interstitially incorporated Ni in amorphous Si3N4 (q = +1, mean over supercells) was studied in r²SCAN (remark: a learned potential made the glass), where its E_strain of the glass (transition state of migration) equals 2.06 eV.